gas-phase dissociative ionization e⁻ + ScCl2(NEtMe) → ScCl(NEtMe)⁺ + Cl + 2 e⁻
functional: CCSD(T)//ωB97X-D3(BJ)
remark: not checked against measurements
thermochemical threshold Eth(0 K): 11.12 eV

gas-phase dissociative electron attachment e⁻ + NbO(OH)(OiPr)2 → Nb(OH)(OiPr)2⁻ + O
functional: B2GP-PLYP-D3(BJ)//ωB97X-D3(BJ)
remark: not checked against measurements; spin-contaminated
thermochemical threshold Eth(0 K): 7.86 eV

gas-phase ion-pair formation e⁻ + SbCl2(OiPr) → SbCl(OiPr)⁺ + Cl⁻ + e⁻
functional: B2GP-PLYP-D3(BJ)//ωB97X-D3(BJ)
remark: not checked against measurements
thermochemical threshold Eth(0 K): 7.37 eV

dissociative ionization of gaseous Cr(CO)5(NH3) by electron impact to give Cr(CO)5 + NH3⁺ + 2 e⁻
functional: ωB97M-V//ωB97X-D3(BJ)
remark: not checked against measurements
thermochemical threshold Eth(0 K): 11.26 eV

the gas-phase ion-pair formation e⁻ + TiCl(NMe2)2 → TiCl(NMe2)⁻ + NMe2⁺ (rearranged) + e⁻
functional: ωB97M-V//ωB97X-D3(BJ)
remark: not checked against measurements; far from the other functionals; a ground state's spin is unsure
thermochemical threshold Eth(0 K): 8.43 eV

dipolar dissociation (DD) channel e⁻ + TeCl(NiPr2) → Cl⁻ + [Te(NiPr2)]⁺ + e⁻ (gas phase)
functional: B2GP-PLYP-D3(BJ)//ωB97X-D3(BJ)
remark: not checked against measurements; a ground state's spin is unsure
thermochemical threshold Eth(0 K): 6.20 eV

gas-phase dissociative electron attachment e⁻ + Zr(vinyl)(NMe2)3 → Zr(vinyl)(NMe2)2 + NMe2⁻
functional: PBE0-D3(BJ)//ωB97X-D3(BJ)
remark: not checked against measurements
thermochemical threshold Eth(0 K): 3.24 eV

gas-phase electron-impact cleavage of Pt(OH)(acac) into Pt(OH)⁺ plus neutral acetylacetonate with 2 e⁻ in the final state, acac: acetylacetonato
functional: r2SCAN-D4//ωB97X-D3(BJ)
remark: not checked against measurements
thermochemical threshold Eth(0 K): 12.88 eV

gas-phase dissociative ionization e⁻ + AlCl2(SMe) → AlCl2 + SMe⁺ (rearranged) + 2 e⁻
functional: PBE0-D3(BJ)//ωB97X-D3(BJ)
remark: not checked against measurements
thermochemical threshold Eth(0 K): 11.65 eV

gas-phase dissociative ionization e⁻ + WHEt5 → WHEt4 + C2H5⁺ + 2 e⁻
functional: B2GP-PLYP-D3(BJ)//ωB97X-D3(BJ)
remark: not checked against measurements
thermochemical threshold Eth(0 K): 9.72 eV

the gas-phase ion-pair formation e⁻ + NbCl4(OiPr) → NbCl3(OiPr)⁺ + Cl⁻ + e⁻
functional: r2SCAN-D4//ωB97X-D3(BJ)
remark: not checked against measurements
thermochemical threshold Eth(0 K): 6.50 eV

gas-phase dissociative ionization e⁻ + Cu(acac)(thf) → Cu(acac) + THF⁺ + 2 e⁻, acac: acetylacetonato, thf: tetrahydrofuran
functional: r2SCAN-D4//ωB97X-D3(BJ)
remark: not checked against measurements
thermochemical threshold Eth(0 K): 9.90 eV

electron-impact ion-pair formation from gas-phase PCl2(NiPr2) yielding PCl2⁻ and rearranged NiPr2⁺
functional: ωB97M-V//ωB97X-D3(BJ)
remark: not checked against measurements
thermochemical threshold Eth(0 K): 6.11 eV

gas-phase ion-pair formation e⁻ + TeH(NHtBu) → TeH⁻ + NHtBu⁺ (rearranged) + e⁻
functional: CCSD(T)//ωB97X-D3(BJ)
remark: not checked against measurements
thermochemical threshold Eth(0 K): 5.00 eV

gas-phase dissociative electron attachment e⁻ + SeH(NEt2) → SeH⁻ + NEt2
functional: CCSD(T)//ωB97X-D3(BJ)
remark: not checked against measurements
thermochemical threshold Eth(0 K): -0.09 eV

dissociative electron attachment to gas-phase Fe(OAc)3 forming OAc⁻ and Fe(OAc)2
functional: ωB97M-V//ωB97X-D3(BJ)
remark: not checked against measurements
thermochemical threshold Eth(0 K): -0.39 eV